DFT results

Calculations on FeTc$_2$O$_4$ [Imm2, No. 44] with r2SCAN meta-GGA yield a maximum magnetic moment on an individual atom of 3.19 μB and a μ_0M_s of 0.00 T.
Calculations on AuInTe2 [I-42d] with r2SCAN+rVV10 yield a mass per unit volume of 7.18 g cm⁻³, an energy relative to competing phases of 40 meV/atom and an atomisation energy per atom of 3.11 eV/atom.
With r2SCAN meta-GGA, we obtain for YbPtF$_6$ [R$\bar{3}$, No. 148] a maximum magnetic moment on an individual atom of 0.77 μB and a μ_0M_s of 0.00 T.
Calculations on Cs2Te [P42/mnm] with DFT (PBE) yield an average volume per atom of 74.0 A^3/atom.